DFT results

Sb6S2Se2Te5 (P-1), neutral Sb-on-Se antisite, 30-atom cell, from the pure elements
functional: r²SCAN+D3(BJ)
remark: doubtful: it includes the strain energy of another functional's geometry
formation energy: 1.00 eV

LiO₂ (P2₁/c, no. 14), neutral oxygen vacancy defect (3-fold site), 24-atom simulation cell, O-rich chemical potentials
functional: DFT-LDA
remark: doubtful: it includes the strain energy of another functional's geometry
formation energy: 1.17 eV

Sb₆STe₈, neutral antimony vacancy defect (site 3 of 3) in a sheet, 30-atom supercell, elemental reference states
functional: r2SCAN meta-GGA
formation energy: 1.71 eV

La2Pt2Pd4B (I4/mmm), neutral N interstitial, 36-atom cell, from the pure elements
functional: HSE06 hybrid DFT
remark: doubtful: it includes the strain energy of another functional's geometry
formation energy: 0.22 eV